DFT results

DFT (PBEsol) gives a single Mg adatom at an A step (with a square microfacet) of Ti(0001) a dNN(Ti) at the step foot of 2.87 Å and an unsigned Hirshfeld atomic spin moment at the foot of the step of 0.00 Bohr magnetons.